Calculated properties

Compound; System; Method; Remark; Result
transition state of the gas-phase ligand exchange Ni(CH2CHCH2)Cp + AlH3 → NiHCp + AlH2(CH2CHCH2); singlet channel, step 1 out of 2; ωB97X-D3(BJ); spin-contaminated; "magnitude of ν_imag 284 cm⁻¹; Ni···Al separation in the additional bonding contact between the reactants 2.63 Å; order of the additional nickel-aluminum bond between the two reacting species from Mayer analysis 0.24; overall charge on the first reactant's atoms by Hirshfeld (stockholder) partitioning 0.23 e; magnitude of the net spin population on the first reactant's atoms 0.02"
transition state for gas-phase abstraction from HfI4 by atomic hydrogen to give HfI3 and HI; on the doublet potential energy surface; ωB97X-D3(BJ); -; "magnitude of ν_imag 54 cm⁻¹; Hf···H separation in the additional bonding contact between the reactants 2.61 Å; order of the additional hafnium-hydrogen bond between the two reacting species from Mayer analysis 0.14; overall charge on the first reactant's atoms by Hirshfeld (stockholder) partitioning -0.03 e; excess of spin-up over spin-down electrons on the first reactant's atoms 0.97"
transition state of the gas-phase reaction HF + Si(OSiH3)3 → H + SiF(OSiH3)3; "doublet path; second reactant: a molecular model of an E′ centre, which is a threefold Si with an unpaired electron; surface modeled: silica"; ωB97X-D3(BJ); -; "magnitude of ν_imag 393 cm⁻¹; H···Si separation in the additional bonding contact between the reactants 1.66 Å; order of the additional hydrogen-silicon bond between the two reacting species from Mayer analysis 0.56; overall charge on the first reactant's atoms by Hirshfeld (stockholder) partitioning -0.08 e; excess of spin-up over spin-down electrons on the first reactant's atoms 0.63"
the transition state of the gas-phase reaction Al(CH3)3 + cyclo[OSiH2OSiH2OSiH2] → Al(OSiH2OSiH2OSiH2CH3)(CH3)2; "singlet path; second reactant: a molecular model of a siloxane ring of three Si; surface modeled: silica"; ωB97X-D3(BJ); -; "magnitude of ν_imag 174 cm⁻¹; Al···Si separation in the additional bonding contact between the reactants 2.83 Å; order of the additional aluminum-silicon bond between the two reacting species from Mayer analysis 0.12; overall charge on the first reactant's atoms by Hirshfeld (stockholder) partitioning 0.08 e"
transition state of the gas-phase reaction CH3CH2OH + Si(OH)3(Si(OH)3) → SiH(OH)3 + Si(OH)3(OCH2CH3); "singlet path; second reactant: a molecular model of an oxygen vacancy, which is an Si-Si bond; surface modeled: silica"; ωB97X-D3(BJ); -; "magnitude of ν_imag 222 cm⁻¹; overall charge on the first reactant's atoms by Hirshfeld (stockholder) partitioning 0.27 e"
the transition state of the gas-phase silylation Ru(C2H5)Cp(CO)2 + SiH4 → Ru(SiH3)Cp(CO)2 + C2H6; singlet path; ωB97X-D3(BJ); -; "magnitude of ν_imag 168 cm⁻¹; Ru···H separation in the additional bonding contact between the reactants 1.57 Å; order of the additional ruthenium-hydrogen bond between the two reacting species from Mayer analysis 0.58; overall charge on the first reactant's atoms by Hirshfeld (stockholder) partitioning 0.06 e"
activated complex through which WCl5 and SiH2Cl2 exchange ligands in the gas phase to form WHCl4 and SiHCl3; on the doublet potential energy surface; ωB97X-D3(BJ); -; "magnitude of ν_imag 92 cm⁻¹; W···Si separation in the additional bonding contact between the reactants 3.14 Å; order of the additional tungsten-silicon bond between the two reacting species from Mayer analysis 0.15; overall charge on the first reactant's atoms by Hirshfeld (stockholder) partitioning 0.03 e; excess of spin-up over spin-down electrons on the first reactant's atoms 1.00"
activated complex through which GeCl4 and SiH2I2 exchange ligands in the gas phase to form GeCl3I and SiH2ClI; singlet reaction channel; ωB97X-D3(BJ); -; "magnitude of ν_imag 102 cm⁻¹; overall charge on the first reactant's atoms by Hirshfeld (stockholder) partitioning -0.19 e"
transition state of the gas-phase reaction Mo(CO)5 + C6H5OH → MoH(OC6H5)(CO)5; "singlet path; second reactant: a molecular model of a phenolic hydroxyl; surface modeled: an oxidised carbon mask, or a resist"; ωB97X-D3(BJ); -; "magnitude of ν_imag 1142 cm⁻¹; C···H separation in the additional bonding contact between the reactants 1.66 Å; order of the additional carbon-hydrogen bond between the two reacting species from Mayer analysis 0.22; overall charge on the first reactant's atoms by Hirshfeld (stockholder) partitioning 0.25 e"
transition state of the gas-phase silylation Ir(EtCp)(cod) + SiH4 → Ir(SiH3)(cod) + EtCpH; "singlet path, step 2 of 2; EtCpH: 1-ethylcyclopentadiene, cod: 1,5-cyclooctadiene"; ωB97X-D3(BJ); -; "magnitude of ν_imag 747 cm⁻¹; Ir···H separation in the additional bonding contact between the reactants 1.70 Å; order of the additional iridium-hydrogen bond between the two reacting species from Mayer analysis 0.49; overall charge on the first reactant's atoms by Hirshfeld (stockholder) partitioning 0.15 e"
transition state of the gas-phase ligand exchange MoH2Cp2 + AlCl3 → MoH2CpCl + AlCpCl2; singlet channel, step 1 out of 2; ωB97X-D3(BJ); -; "magnitude of ν_imag 172 cm⁻¹; overall charge on the first reactant's atoms by Hirshfeld (stockholder) partitioning 0.38 e"
transition state for gas-phase abstraction from SiH2I2 by atomic hydrogen to give SiH2I and HI; on the doublet potential energy surface; ωB97X-D3(BJ); -; "magnitude of ν_imag 220 cm⁻¹; overall charge on the first reactant's atoms by Hirshfeld (stockholder) partitioning 0.00 e; excess of spin-up over spin-down electrons on the first reactant's atoms 0.58"
transition state of the gas-phase reaction Mo(cyclo[CH2CHCHCHCHCHCH])(CO)2 + SiF(OH)(OSiH3)2 → MoH(cyclo[CH2CHCHCHCHCHCH])(OSiF(OSiH3)2)(CO)2; "singlet path; second reactant: a molecular model of a silanol beside a fluoride; surface modeled: silica"; ωB97X-D3(BJ); -; "magnitude of ν_imag 1157 cm⁻¹; C···H separation in the additional bonding contact between the reactants 1.78 Å; order of the additional carbon-hydrogen bond between the two reacting species from Mayer analysis 0.13; overall charge on the first reactant's atoms by Hirshfeld (stockholder) partitioning 0.29 e"
transition state of the gas-phase reaction Ru(EtCp)(dmpd) + Si(OH)(NH2)3 → Ru(OSi(NH2)3)(EtCp) + Hdmpd; "singlet path; second reactant: a molecular model of a silanol on nitride; surface modeled: silicon nitride; Hdmpd: 2,4-dimethyl-1,3-pentadiene, dmpd: 2,4-dimethylpentadienyl"; ωB97X-D3(BJ); -; "magnitude of ν_imag 1399 cm⁻¹; overall charge on the first reactant's atoms by Hirshfeld (stockholder) partitioning 0.13 e"
gas-phase abstraction TS connecting the reactants BBr3 + CH3 to the products BBr2 + CH3Br; on the doublet potential energy surface; ωB97X-D3(BJ); -; "magnitude of ν_imag 134 cm⁻¹; overall charge on the first reactant's atoms by Hirshfeld (stockholder) partitioning -0.12 e; excess of spin-up over spin-down electrons on the first reactant's atoms 0.80"
activated complex through which MoOCl4 and Si2H6 exchange ligands in the gas phase to form MoH(O)Cl3 and SiH3SiH2Cl; singlet reaction channel; ωB97X-D3(BJ); -; "magnitude of ν_imag 158 cm⁻¹; Mo···Si separation in the additional bonding contact between the reactants 3.11 Å; order of the additional molybdenum-silicon bond between the two reacting species from Mayer analysis 0.25; overall charge on the first reactant's atoms by Hirshfeld (stockholder) partitioning 0.01 e"
the transition state of the gas-phase protolysis Ga(CH3)3 + H2O2 → Ga(CH3)2(OOH) + CH4; singlet path; ωB97X-D3(BJ); -; "magnitude of ν_imag 1241 cm⁻¹; overall charge on the first reactant's atoms by Hirshfeld (stockholder) partitioning 0.08 e"
transition state of the gas-phase ligand exchange Rh(CH2CHCHCH2)Cp + AlH3 → RhH(CH2CHCHCH2) + AlH2Cp; singlet channel, step 1 out of 2; ωB97X-D3(BJ); -; "magnitude of ν_imag 221 cm⁻¹; Rh···Al separation in the additional bonding contact between the reactants 2.98 Å; order of the additional rhodium-aluminum bond between the two reacting species from Mayer analysis 0.18; overall charge on the first reactant's atoms by Hirshfeld (stockholder) partitioning 0.28 e"
transition state for TiCl4 + cyclo[CH2SiH2CH2SiH2] → Ti(CH2SiH2CH2SiH2Cl)Cl3 in the gas phase; "singlet path; second reactant: a molecular model of a carbosilane ring of two Si; surface modeled: a low-k organosilicate"; ωB97X-D3(BJ); another of the model's groups binds in the highest saddle, which may lie too low; "magnitude of ν_imag 250 cm⁻¹; Ti···H separation in the additional bonding contact between the reactants 2.13 Å; order of the additional titanium-hydrogen bond between the two reacting species from Mayer analysis 0.14; Ti···Si separation in the additional bonding contact between the reactants 2.99 Å; order of the additional titanium-silicon bond between the two reacting species from Mayer analysis 0.14; overall charge on the first reactant's atoms by Hirshfeld (stockholder) partitioning -0.10 e"
gas-phase silylation TS for SiH2I2 + SiH4 → SiH3SiHI2 + H2; singlet reaction channel; ωB97X-D3(BJ); -; "magnitude of ν_imag 1354 cm⁻¹; Si···H separation in the additional bonding contact between the reactants 1.58 Å; order of the additional silicon-hydrogen bond between the two reacting species from Mayer analysis 0.41; overall charge on the first reactant's atoms by Hirshfeld (stockholder) partitioning -0.13 e"
activated complex through which Pt(CH2CHCH2)2 and SiH2Cl2 exchange ligands in the gas phase to form Pt(CH2CHCH2)Cl and SiH2ClCH2CHCH2; singlet channel, step 1 out of 2; ωB97X-D3(BJ); -; "magnitude of ν_imag 110 cm⁻¹; Pt···Si separation in the additional bonding contact between the reactants 2.69 Å; order of the additional platinum-silicon bond between the two reacting species from Mayer analysis 0.36; overall charge on the first reactant's atoms by Hirshfeld (stockholder) partitioning 0.28 e"
transition state of the gas-phase ligand exchange MoOCl3 + SiH3N(CH3)2 → MoO(N(CH3)2)Cl2 + SiH3Cl; on the doublet potential energy surface; ωB97X-D3(BJ); -; "magnitude of ν_imag 46 cm⁻¹; overall charge on the first reactant's atoms by Hirshfeld (stockholder) partitioning -0.12 e; excess of spin-up over spin-down electrons on the first reactant's atoms 0.88"
transition state of the gas-phase reaction HfCp2Cl2 + HOSiH2OSiH2OH → Hf(OSiH2OSiH2OH)CpCl2 + CpH; "singlet path, step 1 of 2; path: direct proton transfer from the second OH; second reactant: a molecular model of a pair of neighbouring silanols; surface modeled: silica"; ωB97X-D3(BJ); -; "magnitude of ν_imag 1090 cm⁻¹; Hf···O separation in the additional bonding contact between the reactants 2.16 Å; order of the additional hafnium-oxygen bond between the two reacting species from Mayer analysis 0.58; C···H separation in the additional bonding contact between the reactants 1.87 Å; order of the additional carbon-hydrogen bond between the two reacting species from Mayer analysis 0.15; overall charge on the first reactant's atoms by Hirshfeld (stockholder) partitioning -0.07 e"
activated complex through which AlH(CH3)2 and SiH2I2 exchange ligands in the gas phase to form AlH(CH3)I and SiH2ICH3; singlet reaction channel; ωB97X-D3(BJ); -; "magnitude of ν_imag 168 cm⁻¹; Al···Si separation in the additional bonding contact between the reactants 2.82 Å; order of the additional aluminum-silicon bond between the two reacting species from Mayer analysis 0.18; overall charge on the first reactant's atoms by Hirshfeld (stockholder) partitioning 0.04 e"
transition state of the gas-phase silylation Rh(CH2CHCHCH2)Cp + SiH4 → Rh(CH2CHCHCH2)(SiH3) + CpH; singlet reaction channel; ωB97X-D3(BJ); -; "magnitude of ν_imag 887 cm⁻¹; Rh···H separation in the additional bonding contact between the reactants 1.65 Å; order of the additional rhodium-hydrogen bond between the two reacting species from Mayer analysis 0.47; overall charge on the first reactant's atoms by Hirshfeld (stockholder) partitioning 0.13 e"
the transition state of the gas-phase oxidative addition RhCl(CO) + SiH2Cl2 → Rh(SiH2Cl)Cl2(CO); singlet path, step 2 of 2; ωB97X-D3(BJ); -; "magnitude of ν_imag 135 cm⁻¹; Rh···Cl separation in the additional bonding contact between the reactants 2.57 Å; order of the additional rhodium-chlorine bond between the two reacting species from Mayer analysis 0.31; overall charge on the first reactant's atoms by Hirshfeld (stockholder) partitioning 0.02 e"
gas-phase silylation TS for RhH(CO)4 + Si2H6 → Rh(SiH3)(CO)4 + SiH4; singlet reaction channel; ωB97X-D3(BJ); -; "magnitude of ν_imag 866 cm⁻¹; H···Si separation in the additional bonding contact between the reactants 1.63 Å; order of the additional hydrogen-silicon bond between the two reacting species from Mayer analysis 0.38; overall charge on the first reactant's atoms by Hirshfeld (stockholder) partitioning -0.35 e"
transition state of the gas-phase abstraction Si(CH3)3(N(CH3)2) + H → Si(CH3)3(N(CH2)(CH3)) + H2; on the doublet potential energy surface; ωB97X-D3(BJ); -; "magnitude of ν_imag 1120 cm⁻¹; overall charge on the first reactant's atoms by Hirshfeld (stockholder) partitioning 0.07 e; excess of spin-up over spin-down electrons on the first reactant's atoms 0.49"
gas-phase transition state leading from SiCl(CH3)3 + Si(CH3)(OSiH3)3 to Si(CH3)4 + SiCl(OSiH3)3; "singlet path, step 2 of 2; second reactant: a molecular model of a methyl; surface modeled: a low-k organosilicate"; ωB97X-D3(BJ); another of the model's groups binds in the highest saddle, which may lie too low; "magnitude of ν_imag 176 cm⁻¹; Cl···H separation in the additional bonding contact between the reactants 2.03 Å; order of the additional chlorine-hydrogen bond between the two reacting species from Mayer analysis 0.12; overall charge on the first reactant's atoms by Hirshfeld (stockholder) partitioning -0.03 e"
activated complex in the gas-phase protolytic reaction between AlH(CH3)2 and CH3OH that yields Al(CH3O)(CH3)2 and H2; singlet reaction channel; ωB97X-D3(BJ); -; "magnitude of ν_imag 1215 cm⁻¹; Al···H separation in the additional bonding contact between the reactants 1.81 Å; order of the additional aluminum-hydrogen bond between the two reacting species from Mayer analysis 0.20; overall charge on the first reactant's atoms by Hirshfeld (stockholder) partitioning 0.00 e"
gas-phase insertion TS for WOF4 + SiCl2 → WO(SiCl2F)F3; singlet reaction channel; ωB97X-D3(BJ); -; "magnitude of ν_imag 275 cm⁻¹; overall charge on the first reactant's atoms by Hirshfeld (stockholder) partitioning -0.07 e"
activated complex through which SiF4 and Al(CH3)3 exchange ligands in the gas phase to form SiF3CH3 and Al(CH3)2F; singlet reaction channel; ωB97X-D3(BJ); -; "magnitude of ν_imag 177 cm⁻¹; overall charge on the first reactant's atoms by Hirshfeld (stockholder) partitioning -0.02 e"